DFT results

Crystal & Space group & Theory & Theoretical E$_{g}$ [eV] \\
\hline
delafossite CuAlO$_{2}$ & R$\bar{3}$m & PBEsol & 1.93 \\